Calculated properties

## beta-Si3N4 (P63/m), C substituting for N (site 1 of 2), 1 in 16
HSE06@PBE results
theoretical widest band gap in the vicinity of the Fermi level: 2.497 eV
theoretical HOMO-LUMO gap: 1.677 eV
net spin magnetisation per cell: 1 Bohr magnetons
highest spin moment of any atom: 0.227 Bohr magnetons
lab value: undoped Si3N4 (amorphous): band gap 5.0 eV (stoichiometric)

## CdS6Sn5 (Pm)
DFT-LDA results
theoretical widest band gap in the vicinity of the Fermi level: 0.510 eV
theoretical HOMO-LUMO gap: 0.510 eV

## ordered GaSe0.5S0.5 (P-6m2), Hg substitutional on Ga (next to 1 Ga and 3 Se), 1 in every 16 substituted
PBE+D3(BJ) results
theoretical widest band gap in the vicinity of the Fermi level: 0.715 eV
theoretical HOMO-LUMO gap: 0.000 eV

## BrClK2O6 (R3m)
HSE06@PBE results
theoretical widest band gap in the vicinity of the Fermi level: 5.922 eV
theoretical HOMO-LUMO gap: 5.922 eV

## PdPtS2Se2 (P-1)
HSE03 results
theoretical widest band gap in the vicinity of the Fermi level: 0.978 eV
theoretical HOMO-LUMO gap: 0.978 eV

## rhombohedral AlBiO3
mBJ results
theoretical widest band gap in the vicinity of the Fermi level: 3.897 eV
theoretical HOMO-LUMO gap: 3.897 eV

## ordered In0.5Al1.5O3 (R3), neutral Al-on-In antisite defect, 40-atom host supercell
HSE06@PBE results
theoretical widest band gap in the vicinity of the Fermi level: 5.411 eV
theoretical HOMO-LUMO gap: 5.411 eV

## α-GeTe, I substitutional on Te, 1 in every 16 substituted
DFT-LDA results
theoretical widest band gap in the vicinity of the Fermi level: 0.392 eV
theoretical HOMO-LUMO gap: 0.000 eV
lab value: undoped GeTe (R3m): optical gap 0.8 eV (crystalline, approximate absorption edge, probably Burstein-shifted above the true gap)